{"formula": "BaPd5", "sg": "P6/mmm, No. 191", "case": "Cs at the Ba position, 1 in 6", "xc": "r2SCAN meta-GGA", "lattice constant a [Å]": 5.562, "lattice constant c [Å]": 4.357, "mean distance from the doped site to its 18 nearest neighbours [Å]": 3.454, "change in volume per atom [%]": 0.467}
{"formula": "La4AlSbS2", "sg": "P2/m, No. 10", "xc": "r2SCAN meta-GGA", "lattice constant a [Å]": 7.678, "lattice constant b [Å]": 4.309, "lattice constant c [Å]": 7.615, "density [g/cm³]": 5.347, "mean distance to the nearest neighbour [Å]": 3.058, "mean distance from S to its 6 nearest neighbours [Å]": 3.028}
{"formula": "PtNi3Si2", "sg": "P4mm, No. 99", "xc": "r2SCAN meta-GGA", "lattice constant a [Å]": 3.484, "lattice constant c [Å]": 5.935}
{"formula": "LaZr8", "sg": "I4/mmm, No. 139", "xc": "r2SCAN meta-GGA", "lattice constant a [Å]": 9.828, "lattice constant c [Å]": 4.532, "density [g/cm³]": 6.591, "mean distance to the nearest neighbour [Å]": 3.175, "shortest distance between two atoms [Å]": 3.123}
{"formula": "Bi5Sb7", "case": "film with its surfaces parallel to the (010) planes, about 13 Å thick ({11-20} on the underlying hexagonal axes)", "xc": "DFT (PBEsol)", "lattice constant a [Å]": 7.617, "lattice constant b [Å]": 8.020, "mean distance to the nearest neighbour [Å]": 2.960, "height between the outermost atoms [Å]": 11.34}
{"formula": "NaAuPbSe2", "sg": "P-1, No. 2", "xc": "r2SCAN meta-GGA", "lattice constant a [Å]": 4.897, "lattice constant b [Å]": 7.325, "lattice constant c [Å]": 7.862}
{"formula": "Ca3RhGa3Ge2", "sg": "P-62m, No. 189", "xc": "r2SCAN meta-GGA", "lattice constant a [Å]": 6.900, "lattice constant c [Å]": 4.366, "density [g/cm³]": 5.328, "mean distance to the nearest neighbour [Å]": 2.769, "shortest distance between two atoms [Å]": 2.696}
{"formula": "MoSi2-type Au2Al", "case": "Pb at the Al position, 1 in 9", "xc": "r2SCAN meta-GGA", "lattice constant a [Å]": 3.429, "lattice constant c [Å]": 8.695, "mean distance from the doped site to its 14 nearest neighbours [Å]": 3.075, "change in volume per atom [%]": 4.033}
{"formula": "Hf3Sn2S5Se5", "sg": "P3m1, No. 156", "case": "Cr at the Sn position (site 2 of 2), 1 in 6", "xc": "r2SCAN+rVV10", "lattice constant a [Å]": 3.694, "lattice constant c [Å]": 30.18, "mean distance from the doped site to its 6 nearest neighbours [Å]": 2.487, "change in volume per atom [%]": -1.556}
{"formula": "MgGa2SnAs4", "sg": "I-42m", "xc": "HSE06 hybrid DFT", "lattice constant a [Å]": 5.846, "lattice constant c [Å]": 11.76, "density [g/cm³]": 4.810, "mean distance to the nearest neighbour [Å]": 2.511, "mean distance from Ga to its 4 nearest neighbours [Å]": 2.484}
{"formula": "CuInSi2O6", "sg": "R3, No. 146", "case": "Ag at the Cu position, 1 in 4", "xc": "r2SCAN meta-GGA", "lattice constant a [Å]": 4.813, "lattice constant c [Å]": 14.82, "mean distance from the doped site to its 3 nearest neighbours [Å]": 2.207, "change in volume per atom [%]": 1.429}
{"formula": "Ti2Ta2NbRu5", "sg": "P4/mmm, No. 123", "xc": "r2SCAN meta-GGA", "lattice constant a [Å]": 3.067, "lattice constant c [Å]": 16.28}
{"formula": "Co3Pt2Ni3", "sg": "P-4m2, No. 115", "xc": "r2SCAN meta-GGA", "lattice constant a [Å]": 3.685, "lattice constant c [Å]": 7.095}
{"formula": "TaMo4Se10", "sg": "P1, No. 1", "case": "vanadium at the Mo position (site 3 of 4), 1 in 8", "xc": "rVV10", "lattice constant a [Å]": 5.879, "lattice constant b [Å]": 6.723, "lattice constant c [Å]": 8.993, "mean distance from the doped site to its 6 nearest neighbours [Å]": 2.532, "change in volume per atom [%]": -0.187}
{"formula": "Li2MgRuO4", "sg": "P2/m", "xc": "r2SCAN meta-GGA", "lattice constant a [Å]": 5.046, "lattice constant b [Å]": 3.041, "lattice constant c [Å]": 5.075}
{"formula": "Y2Sc3In3N8", "sg": "C2/m, No. 12", "case": "Ge at the N position (site 3 of 5), 1 in 16", "xc": "r2SCAN meta-GGA", "lattice constant a [Å]": 10.56, "lattice constant b [Å]": 4.705, "lattice constant c [Å]": 9.614, "mean distance from the doped site to its 6 nearest neighbours [Å]": 2.575, "change in volume per atom [%]": 5.052}
{"formula": "LaPt4Al3", "sg": "R-3m, No. 166", "case": "Zn at the Al position (8-fold site), 1 in 21", "xc": "r2SCAN meta-GGA", "lattice constant a [Å]": 4.270, "lattice constant c [Å]": 26.91, "mean distance from the doped site to its 8 nearest neighbours [Å]": 2.592, "change in volume per atom [%]": -0.057}
{"formula": "stannite-type Cu2HgSiTe4", "case": "Nb at the Hg position, 1 in 5", "xc": "r2SCAN meta-GGA", "lattice constant a [Å]": 6.150, "lattice constant c [Å]": 11.86, "mean distance from the doped site to its 4 nearest neighbours [Å]": 2.748, "change in volume per atom [%]": 0.130}
{"formula": "Zr5TiN6", "sg": "P-3m1, No. 164", "xc": "r2SCAN meta-GGA", "lattice constant a [Å]": 3.208, "lattice constant c [Å]": 15.67}
{"formula": "ZrTi2Pt9", "sg": "P4/mmm, No. 123", "xc": "r2SCAN meta-GGA", "lattice constant a [Å]": 3.957, "lattice constant c [Å]": 11.86}
{"formula": "SrCuZn3", "sg": "Cmcm, No. 63", "xc": "r2SCAN meta-GGA", "lattice constant a [Å]": 6.231, "lattice constant b [Å]": 10.06, "lattice constant c [Å]": 6.201, "density [g/cm³]": 5.934, "mean distance to the nearest neighbour [Å]": 2.643, "shortest distance between two atoms [Å]": 2.483}
{"formula": "K2CdO2", "sg": "Pbcn, No. 60", "case": "Ca at the K position, 1 in 16", "xc": "r2SCAN meta-GGA", "lattice constant a [Å]": 9.917, "lattice constant b [Å]": 6.169, "lattice constant c [Å]": 6.210, "mean distance from the doped site to its 4 nearest neighbours [Å]": 2.311, "change in volume per atom [%]": -0.413}
{"formula": "Y2Pt2In", "sg": "P4/mbm, No. 127", "xc": "r2SCAN meta-GGA", "lattice constant a [Å]": 7.766, "lattice constant c [Å]": 3.643, "density [g/cm³]": 10.32, "mean distance to the nearest neighbour [Å]": 2.889, "shortest distance between two atoms [Å]": 2.850}
{"formula": "Zr2Ti2VC5", "sg": "R-3m, No. 166", "case": "P at the C position (next to 3 Ti and 3 Zr), 1 in 20", "xc": "r2SCAN meta-GGA", "lattice constant a [Å]": 3.182, "lattice constant c [Å]": 38.65, "mean distance from the doped site to its 6 nearest neighbours [Å]": 2.399, "change in volume per atom [%]": 2.312}
{"formula": "La2ScPd4Sb3", "sg": "P-4m2, No. 115", "xc": "r2SCAN meta-GGA", "lattice constant a [Å]": 4.479, "lattice constant c [Å]": 11.32}
{"formula": "MgMnSn", "sg": "P4/nmm, No. 129", "case": "Pb at the Sn position, 1 in 8", "xc": "r2SCAN meta-GGA", "lattice constant a [Å]": 4.313, "lattice constant c [Å]": 6.875, "mean distance from the doped site to its 9 nearest neighbours [Å]": 2.975, "change in volume per atom [%]": 0.567}
{"formula": "HfMoSn2Se8", "case": "Ga at the Sn position in a sheet, 1 in 6", "xc": "r2SCAN meta-GGA", "remark": "doubtful: the cells may differ in a second way, such as a distortion that only some of them made, so their differences needn't come from the stated change", "lattice constant a [Å]": 7.407, "lattice constant b [Å]": 13.34, "height between the outermost atoms [Å]": 3.451, "change in area per atom [%]": -0.401}
{"formula": "Fe5Sn", "sg": "P2/m", "xc": "DFT (PBEsol)", "lattice constant a [Å]": 4.056, "lattice constant b [Å]": 4.056, "lattice constant c [Å]": 4.909, "density [g/cm³]": 8.985, "mean distance to the nearest neighbour [Å]": 2.457, "mean distance from Sn to its 14 nearest neighbours [Å]": 2.705}
{"formula": "MnAl6", "sg": "Cmcm", "case": "Ni substituting for Mn, 1 in 4", "xc": "r2SCAN meta-GGA", "lattice constant a [Å]": 7.437, "lattice constant b [Å]": 6.426, "lattice constant c [Å]": 8.730, "mean distance from the doped site to its 10 nearest neighbours [Å]": 2.553, "change in volume per atom [%]": -0.291}
{"formula": "Hf2NiGe2", "sg": "C2/m, No. 12", "xc": "r2SCAN meta-GGA", "lattice constant a [Å]": 9.780, "lattice constant b [Å]": 3.920, "lattice constant c [Å]": 9.601, "density [g/cm³]": 11.40, "mean distance to the nearest neighbour [Å]": 2.483, "β of the conventional cell [°]": 117.4}
{"formula": "CuZn2GaTe4", "sg": "I-42m", "case": "Se substituting for Te, 1 in 20", "xc": "r2SCAN meta-GGA", "lattice constant a [Å]": 6.051, "lattice constant c [Å]": 12.07, "mean distance from the doped site to its 4 nearest neighbours [Å]": 2.480, "change in volume per atom [%]": -1.082}
{"formula": "ZnInNO", "sg": "Pmc2_1, No. 26", "xc": "HSE06 hybrid DFT", "lattice constant a [Å]": 3.446, "lattice constant b [Å]": 5.829, "lattice constant c [Å]": 5.462, "density [g/cm³]": 6.363, "mean distance to the nearest neighbour [Å]": 2.036, "shortest distance between two atoms [Å]": 1.989}